First-principles data

formula  space group  system  method  remark  result
exit-channel complex of the gas-phase AlF3 + SnCl4 → AlClF2 + SnCl3F ligand exchange  -  singlet state  PBE0-D3(BJ)//ωB97X-D3(BJ)  not checked against measurements  relative enthalpy ΔH at 298 K (isolated reactants taken as zero) -65.1 kJ/mol
amorphous Ga-Zn oxide (Ga:Zn = 1:1)  -  O atom (neighbours Ga at 1.81 Å (which has 4 O), Zn at 1.89 Å (4 O), Zn at 1.95 Å (4 O); 2.65 Å from the defect) at interstitial H (charge -1; as H on metal; nearest metals Zn at 1.6 Å, Zn at 1.7 Å, Ga at 2.8 Å, Ga at 3.3 Å and Zn at 3.4 Å)  LAK ΔSCF on r²SCAN geometries  not checked against measurements; a learned potential made the glass; usually not the lowest form at this charge; includes a lasting rearrangement of the glass; without the cell's charged background, about 0.2 eV higher per unit of positive charge  O 1s core-level shift (CLS) from the mean O binding energy in the pristine film -0.36 eV
hydroxyl-terminated hexagonal La2O3(0001) with a surface OH density of 10.0 nm⁻²  -  C atom (in C7H11NZr; bonded to H, 2 C and Zr; one of 5 alike) of the adsorbed product of the step O-H* + O-Zr(C5H5)(NMe2)2* → (O)2Zr(C5H5)(NMe2)* + HNMe2 (earlier: ZrCp(NMe2)3 binds at O-H and loses NMe2 as HNMe2), adsorbate coverage of 0.83 per nm²  r²SCAN ΔSCF on r²SCAN+rVV10 geometries  not checked against measurements; one of several forms of this termination; the surface is metastable, as it has a lower form; the product may have lower forms; a little less sure, as it converged slowly  C 1s binding energy shift with respect to C bonded to H, 2 C and Zr in the free CpZr(NMe2)3 molecule -1.66 eV; final-state (screening) part of the C 1s shift (relative to C bonded to H, 2 C and Zr in gaseous ZrCp(NMe2)3) -0.73 eV
SiC  P63mc  W on Si's site at the Si core of the basal 30° Shockley partial, 4H polytype, Burgers vector 1/3⟨1-100⟩, line along ⟨11-20⟩, glide plane (0001), core structure: glide set, with its core atoms paired along the line, one defect per 12.3 Å of line  HSE06 on r²SCAN geometries  the same calculation in r2SCAN missed its lab check in Si  binding energy to the dislocation in charge state +1 (positive = attractive) 0.85 eV; binding energy to the dislocation in charge state +2 (positive = attractive) 0.60 eV; binding energy to the dislocation in charge state 0 (positive = attractive) 0.79 eV
ferroelectric Pca2_1 Hf0.5Zr0.5O2(001) film sandwiched between Mo(110) electrodes under short-circuit conditions  -  8 cation planes thick, ordered alloy, bcc Mo strained to fit the film, abrupt single-domain model, polarization counted from cubic fluorite, with Mo in place of all the outermost cations and 1 O added for each outermost cation at its top interface, polarized toward the top interface, at the interface that the polarization points toward  r²SCAN+rVV10  not checked against measurements; the film reconstructed here  surface density of contacts between the film's O and the electrode's Mo 27.8 per nm²; shortest distance from a film oxygen atom to an electrode molybdenum atom 1.98 Å; mean contact distance between the film's oxygen and the electrode's molybdenum atoms 2.10 Å; number of film–electrode Mo–Mo contacts per unit area 20.2 per nm²; min. Mo–Mo contact length, film to electrode 2.65 Å; avg. film-to-electrode Mo–Mo contact length 3.17 Å
missing O atom near the interface of amorphous La2O3 with amorphous HfO2  -  site with 1 Hf and 3 La neighbors in amorphous La2O3, 0.5 Å away from interface 1, electron chemical potential at the a-La2O3 VBM, with respect to O2 molecules  HISS  one site in one model; a lower structure may be missing; not checked against measurements  defect formation energy in charge state +2 -1.28 eV
Ni2Si  Pnma  Co2Si-type structure, axes b < a < c, in shear on (010) along [100], other stresses relaxed  DFT (PBEsol)  -  true shear stress τ at γ = 19.7% 6.45 GPa; true shear stress τ at γ = 21% 6.39 GPa; true shear stress τ at γ = 22.8% 6.20 GPa; true shear stress τ at γ = 24.5% 5.83 GPa
hydroxylated α-Al2O3(0001) with a bridging OH density of 15.3 nm⁻²  -  band of the O-H stretch of weakly hydrogen-bonded OH bonded to two Al (the highest in wavenumber of 3 such; 2 modes per cell) at the reacting site after the step Ru(dmbd)(CO)3 → Ru(dmbd)(CO)2* + CO (dmbd = 2,3-dimethylbutadiene), supercell cross-section 1.4 nm²  r²SCAN+rVV10  the product may have lower forms  average length of the stretching bonds 0.957 Å; axial component of the bond's Cartesian interatomic force constant 50.8 eV/Å²; H···C hydrogen bond distance 2.50 Å